Calculated properties

Task: estimate the r²SCAN+rVV10 result for SrZrO$_{3}$(110) (Pm-3m) on ScNbO$_{4}$(110) (P2/c).
Answer: interfacial work of separation 1.66 J/m², minimum distance across the interface d$_{min}$ 1.84 angstrom and interfacial dipole energy -0.140 eV

Q: What does r²SCAN+rVV10 give for YMg(110) (Pm-3m) on TiC(100) (Fm-3m), fit 2?
A: The interfacial work of separation is 2.55 J/m², the minimum distance across the interface d$_{min}$ is 2.23 angstrom and the contact potential difference Φ(YMg) − Φ(TiC) is -0.920 eV.